Computed values

The reaction Al-N + HF → Al-F + H-N of one molecule with one Al-N bond in amorphous AlN (at one 2.04 Å bond picked for a low transition state, with the attacked Al bonded to 4 N, and the leaving N to 4 Al at angles of 87°, 114° and 116° to the bond, in the product) was studied in r2SCAN+rVV10 (remark: a learned potential made the glass; the molecule falls apart with no barrier), where its Al–N distance for the scissile bond (attacked to departing atom) equals 2.88 Å, its Al–F distance (attacked atom to the molecule's F) equals 1.77 Å, its r(F_mol···H_transferred) equals 2.11 Å and its N(leaving)–H(transferred) distance equals 1.02 Å.